PBEsol predicts that Ge substituting for Sn (next to 1 Pt and 1 Sn) in Sr3PtSn3 (P-1) (1 in 12) has a substitutional energy of 0.2 eV.
HSE06 gives a Sc_Zr center in hafnium zirconium carbide Hf₂ZrC₂ (R-3m) (sublattice concentration 1/7) a substitutional energy of 0.8 eV.
PBEsol gives a Ni_Pd center in intermetallic PdAl (P2₁3) (sublattice concentration 1/16) a substitutional energy of 0.8 eV.
PET-OMAD-S (machine-learned potential) predicts that a Ge_Se center in stannite-type CZTSe (sublattice concentration 1/16) has a substitutional energy of 1.8 eV.
PBEsol+D3(BJ) predicts that P substituting for Te (site 4 of 4) in Ga8Te4SeS3 (Pm) (1 in 8) (remark: doubtful: it includes the strain energy of another functional's geometry) has a substitutional energy of 0.8 eV.
r2SCAN gives a Hf_La center (next to 6 La, 2 Mg and 6 Zn) in ordered Mg₀.₂₅Zn₀.₇₅La (Pmmm) (sublattice concentration 1/16) a substitutional energy of 1.0 eV.
PBEsol predicts that Ru substituting for Fe in Co2FeAl (Fm-3m) (1 in 8) has a substitutional energy of 1.0 eV.
PET-OMat-S (machine-learned potential) predicts that a Pb_In center (site 2 of 3) in Al₄As₅In₃Sb₂ (Cm) (sublattice concentration 1/9) has a substitutional energy of 1.0 eV.
PBEsol predicts that a Co_Ge center in rhombohedral germanium monotelluride (sublattice concentration 1/16) (remark: doubtful) has a substitutional energy of 1.3 eV.
r2SCAN gives a K_Ba center in ordered Ba₀.₅Sr₀.₅Ge (Pmc2₁) (sublattice concentration 1/8) a substitutional energy of 1.0 eV.
optB86b-vdW predicts that a Bi_Sb center in ordered Ga₀.₂₅Al₀.₇₅Sb (I-42m) (sublattice concentration 1/20) (remark: doubtful: it includes the strain energy of another functional's geometry) has a substitutional energy of 0.5 eV.
PBEsol gives an Au_Mg center in BaMgF₄ (barium magnesium fluoride) (Cmcm) (sublattice concentration 1/4) a substitutional energy of 8.9 eV.
HSE06 predicts that Al substituting for Ge (6-fold site) in BaGe7P12 (R-3) (1 in 14) (remark: doubtful) has a substitutional energy of -0.5 eV.
PBEsol predicts that a C_N center (next to 1 Li, 1 Nb and 4 Sc) in lithium scandium niobium nitride LiSc₂NbN₄ (Fmm2) (sublattice concentration 1/16) has a substitutional energy of 4.0 eV.
HSE06 gives a Sn_Ca center in Ca₂CuO₃ (dicalcium cuprate) (Immm) (sublattice concentration 1/10) a substitutional energy of 4.9 eV.
HSE06 predicts that Mg substituting for Si in CuSiO3 (Pmma) (1 in 8) (remark: not the ground state; doubtful: it includes the strain energy of another functional's geometry) has a substitutional energy of 5.5 eV.
HSE06 predicts that Al substituting for Ti (3-fold site) in Ti2MoC2Si (P63mc) (1 in 16) has a substitutional energy of 2.5 eV.
MACE-MPA-0 (machine-learned potential) predicts that a Cd_Ag center in intermetallic CaPt₄Ag (F-43m) (sublattice concentration 1/8) has a substitutional energy of -0.7 eV.
PBEsol gives a Be_Sn center in A15 Mo₃Sn (sublattice concentration 1/8) a substitutional energy of -0.2 eV.
HSE06 predicts that Ga substituting for Si in LaMn2BSi2 (P4/mmm) (1 in 8) (remark: doubtful: it includes the strain energy of another functional's geometry) has a substitutional energy of 0.1 eV.
r2SCAN+SOC predicts that a S_Te center in NiTe (nickel(II) telluride) (R3m) (sublattice concentration 1/15) (remark: doubtful: it includes the strain energy of another functional's geometry) has a substitutional energy of -0.1 eV.
SCAN+rVV10 gives a Cd_Al center in intermetallic NbNiAl₂ (P4/mmm) (sublattice concentration 1/16) (remark: doubtful: it includes the strain energy of another functional's geometry) a substitutional energy of 1.6 eV.
HSE06 gives a Ga_Si center (site 2 of 5) in GeSi₅ (P-6m2) (sublattice concentration 1/40) (remark: doubtful: it includes the strain energy of another functional's geometry) a substitutional energy of 0.5 eV.
PBEsol predicts that a Cd_Pb center (14-fold site) in intermetallic Li₈Pb₃ (C2/m) (sublattice concentration 1/9) has a substitutional energy of 0.5 eV.
PBEsol predicts that a S_As center (next to 3 Al and 1 In) in Al₄As₃In₂Sb₃ (P1) (sublattice concentration 1/6) has a substitutional energy of 0.1 eV.
r2SCAN+rVV10 gives a Cs_Ba center (site 2 of 3) in barium lanthanum titanium oxide Ba₃LaTi₄O₁₂ (P4/mmm) (sublattice concentration 1/6) a substitutional energy of 3.6 eV.
rVV10 gives an As_Se center (site 4 of 5) in Hf₂S₃Se₅Zr₂ (P1) (sublattice concentration 1/10) a substitutional energy of 1.9 eV.
PET-OMat-S (machine-learned potential) gives a Zn_Au center (next to 1 Au, 4 Bi, 4 Cu and 1 Sn) in intermetallic Au₂Cu₂SnBi (I4mm) (sublattice concentration 1/10) a substitutional energy of 0.2 eV.
r2SCAN gives a Zn_Mn center in LaMnNSi (P4/nmm) (sublattice concentration 1/8) a substitutional energy of 0.1 eV.
PBEsol gives Ce substituting for La (19-fold site) in La2Ti2SiO9 (C2/m) (1 in 4) a substitutional energy of 0.6 eV.
PET-OMAD-S (machine-learned potential) predicts that Au substituting for Rh in Sr5RhAg2 (P-1) (1 in 4) has a substitutional energy of -1.2 eV.
PET-OMat-S (machine-learned potential) gives a Ta_V center in intermetallic Ti₂VFe (P4/mmm) (sublattice concentration 1/8) a substitutional energy of 0.1 eV.